DFT results

| Crystal | Space group | Theory | Mean bond length at the Rh site for 8-fold coordination [Å] |
|---|---|---|---|
| Al<sub>3</sub>NiRh | Cmcm | r2SCAN | 2.556 |